Formula & Space group & Case & Theory & Result \\
\hline
C49-TiSi2 & - & - & HSE & lowest zone-center optical phonon frequency (negative if imaginary) 199.0 cm^-1 \\
SrAg2GaSn & I4mm & - & GGA-PBEsol & lowest zone-center optical phonon frequency (negative if imaginary) 18.11 cm^-1 \\
AgZn2AlS4 & I-42m & - & PET-MAD-S 1.6 (machine-learned potential) & lowest zone-center optical phonon frequency (negative if imaginary) 59.56 cm^-1; average lattice thermal conductivity at 300 K 3.770 W m⁻¹ K⁻¹; lattice thermal conductivity perpendicular to the c axis at 300 K 3.983 W m⁻¹ K⁻¹; c-axis κ_lat at 300 K 3.343 W m⁻¹ K⁻¹; directionally averaged lattice thermal conductivity at 300 K without isotope scattering 3.834 W m⁻¹ K⁻¹ \\
NaZr2SbTe2 & R-3m & - & GGA-PBEsol & lowest zone-center optical phonon frequency (negative if imaginary) 75.54 cm^-1 \\
MoPt3 & Pmmm & - & GGA-PBEsol & lowest zone-center optical phonon frequency (negative if imaginary) 89.34 cm^-1 \\
BaAs3 & C2/m & (001) in-plane biaxial strain of +1.6%, no out-of-plane cell relaxation & r²SCAN & lowest zone-center optical phonon frequency (negative if imaginary) 45.00 cm^-1 \\
Al3P2As & P-4m2 & - & GFN1-xTB (tight binding) & lowest zone-center optical phonon frequency (negative if imaginary) 54.74 cm^-1 \\
Cu2HgSnS4 & I-42m & - & PET-OMAD-S (machine-learned potential) & lowest zone-center optical phonon frequency (negative if imaginary) 41.12 cm^-1 \\